First-principles data

Crystal; Symmetry; Method; Remark; Result
Ba2AsCl; R-3m; r²SCAN+rVV10; -; bulk modulus K 30 GPa
samarium indium germanide (Sm2InGe2); P4/mbm; r²SCAN+rVV10, for the best-conducting or the mean polarisation; above a zero of ε1 at 0.96 eV that is too damped to count; lowest plasmon energy (best-conducting or mean polarization) 14.45 eV